Calculated properties

[r²SCAN on HSE06 geometries] diamond cubic Si (space group Fd-3m), interstitial Os, charge +1, spin 1/2, about D2d symmetry, nucleus: Si with 4 Si at 2.33 to 2.39 Å and 1 Os at 2.46 Å, 2.46 Å from the atom with the most spin, mean of 4 alike (remark: sensitive to the k-mesh; the isotropic part lacks core polarization): isotropic ²⁹Si hyperfine parameter A_iso = -19.8 MHz, A_dip(²⁹Si) (A∥ = A_iso + 2A_dip) = -10.3 MHz